Simulation summary

PBEsol on HSE06 geometries predicts that Ti on Hf's site next to interstitial F in monoclinic HfO2 (P21/c) (charge -2, spin 1/2, about C1 symmetry, nucleus: Ti with 7 O at 1.97 to 2.39 Å, part of the defect and with the most spin) has a net spin on the atom (in its Voronoi cell) of 0.819 electrons.